Calculated properties

Crystal  Space group  Case  experiment  Functional  Result
monoclinic NiPtGe2  P21/m  -0.75% biaxial strain in the (001) plane  -  PBEsol  longest Pt–neighbour distance in the first coordination sphere 2.971 Å; strain perpendicular to the (001) plane 0.881 %
graphite (C)  P63/mmc  +3% biaxial strain in the (0001) plane  -  LDA  strain-induced change in total energy 55.99 meV atom⁻¹; ⟨σ∥⟩ (tension positive) 33.98 GPa
AlGa4As5  R3m  -  -  PBE  electron effective mass 0.02 m₀
pyrite-type tin(IV) oxide  -  at 2 GPa  SnO2 (tetragonal, P42/mnm) at ambient pressure: density 6.9 g/cm³  PBE  a-axis lattice constant 5.140 Å; volumetric mass density 7.373 g/cm3; mean distance to the closest neighbouring atom 2.099 Å; min. O–1NN distance 2.099 Å; longest O–neighbour distance in the first coordination sphere 2.099 Å; volumetric change -0.995 %